Calculated properties

With HSE06, we obtain for S on the Te site (S$_{Te}$) (next to 3 Na, 1 Sr and 2 Th) in Na$_{2}$SrThTe$_{4}$ (P2/m) (1 in 16) a unit-cell edge length a of 7.903 angstrom, a lattice parameter b of 4.581 angstrom, a cell length c of 7.975 angstrom, an average bond length at the dopant site (6 nearest neighbors) of 3.240 angstrom and an atomic volume change ΔΩ/Ω$_{0}$ of -1.197 %.

Calculations on O on the N site (O$_{N}$) (site 2 of 3) in Zr$_{3}$Nb$_{2}$MoN$_{6}$ (P$\bar{6}$m2) (4.17% O) with r2SCAN yield a unit-cell edge length a of 3.037 angstrom, a cell length c of 16.80 angstrom, an average bond length at the dopant site (6 nearest neighbors) of 2.280 angstrom and an atomic volume change ΔΩ/Ω$_{0}$ of 0.103 %.

With r2SCAN, we obtain for Nb5Cr (Cmmm) a unit-cell edge length a of 4.691 angstrom, a lattice parameter b of 13.39 angstrom, a cell length c of 3.240 angstrom, a crystallographic density D$_{x}$ of 8.431 g/cm^3, an average nearest-neighbor distance of 2.693 angstrom and a smallest interatomic separation of 2.644 angstrom.

Calculations on chalcopyrite ZnSiP$_{2}$ with r2SCAN yield a unit-cell edge length a of 5.375 angstrom and a cell length c of 10.45 angstrom. Measurements on it find a = 5.4, c = 10.441 Å (chalcopyrite, 298 K).

Calculations on Sr$_{2}$MgGa$_{3}$Sn$_{4}$ (P$\bar{4}$m2) with r2SCAN yield a unit-cell edge length a of 4.979 angstrom and a cell length c of 10.81 angstrom.

Calculations on Ca2Rh3AlSi4 (P-4m2) with r2SCAN yield a unit-cell edge length a of 4.036 angstrom and a cell length c of 10.40 angstrom.

With r2SCAN, we obtain for Hg substituting for Cd in wurtzite CdTe (P63mc) (1 in 18) a unit-cell edge length a of 4.633 angstrom, a cell length c of 7.596 angstrom, an average bond length at the dopant site (4 nearest neighbors) of 2.849 angstrom and an atomic volume change ΔΩ/Ω$_{0}$ of 0.043 %.

Calculations on Sn on the Al site (Sn$_{Al}$) in C15 LaAl$_{2}$ (1 in 32) with r2SCAN yield a unit-cell edge length a of 8.153 angstrom, an average bond length at the dopant site (6 nearest neighbors) of 2.967 angstrom and an atomic volume change ΔΩ/Ω$_{0}$ of 0.777 %.